## GeSc₂Te₄ [R3̄m, rhombohedral]
DFT (LDA) results
volume: 27.2 Å³ per atom

## RhNaSe₂ [R3̄m, rhombohedral]
MACE-MPA-0 (machine-learned potential) results
formation energy: -0.68 eV per atom

## Ca₄Cd₂SbAsBi₂ [Cm, monoclinic]
DFT-PBEsol results
formation energy: -0.78 eV per atom

## InTi₂S [R3m, rhombohedral]
BEEF-vdW results
density of states within about 0.2 eV of the Fermi level: 0.854 states/eV per atom
mean Fermi velocity: 2.426 10⁵ m/s

## Bi₂MgSrRb₂ [P4̄m2, tetragonal]
DFT (r2SCAN) results
remark: doubtful
hole mass (harmonic mean over directions): 2.049 m_e

## Al₃Ti₄ [P6/mmm, hexagonal]
DFT (r2SCAN) results
lattice constant a: 5.148 Å
lattice constant c: 4.932 Å
density: 3.997 g/cm³
mean distance to the nearest neighbour: 2.574 Å

## SnMgPb₃Te₅ [R3m, rhombohedral]
DFT-PBEsol results
remark: doubtful
electron effective mass: 0.17 electron masses

## Al₃Rh₄Ti [P4/mmm, tetragonal]
HSEsol results
volume: 13.2 Å³ per atom